{"compound": "θ-tantalum(III) nitride", "space_group": "P-6m2", "system": "at a pressure of 6 GPa", "method": "WC", "calculated band gap [eV]": 0.00, "measured": "TaN (ε, hexagonal, P-62m) at ambient pressure: band gap = 0 eV (a metal, no gap)"}
{"compound": "In3Ga2AlN6", "space_group": "P3m1", "method": "HSE06", "calculated band gap [eV]": 1.21}
{"compound": "ordered Sn0.25Si0.75O2", "space_group": "C2", "method": "PBE", "calculated band gap [eV]": 3.57}
{"compound": "smithsonite (zinc(II) carbonate)", "space_group": "R-3c", "method": "LDA", "calculated band gap [eV]": 3.58}
{"compound": "ordered Mg0.75Hg0.25O", "space_group": "Cmmm", "system": "ε_biax = -1.5% in the (100) plane", "method": "revPBE", "calculated band gap [eV]": 0.86}
{"compound": "HfSi3O8", "space_group": "P2", "system": "-1.5% biaxial strain in the (001) plane", "method": "HSE06@PBE", "calculated band gap [eV]": 6.65}
{"compound": "ordered Sn0.125Si0.875", "space_group": "R3m", "method": "LDA", "calculated band gap [eV]": 0.00}
{"compound": "silicon(IV) oxide (SiO2)", "space_group": "Cc", "system": "under uniaxial strain of -4.5% in the [100] direction, other dimensions fixed", "method": "LDA", "calculated band gap [eV]": 5.48, "measured": "unstrained SiO2 (quartz, P3121): band gap = 9.0 eV (approximate)"}